DFT results

Mg4RhPd2Ag (R-3m, #166) / vdW-DF3-opt2 / formation energy: -0.54 eV per atom
Mn5Fe2Ni7 (P4/mmm, #123) / PET-OMat-S (machine-learned potential) / formation energy: -0.03 eV per atom
CuAlF4 (P-43m, #215) / SevenNet-l3i5 (machine-learned potential) / formation energy: -2.58 eV per atom
Y2FePt3Si4 (P-4m2, #115) / PBEsol / formation energy: -1.06 eV per atom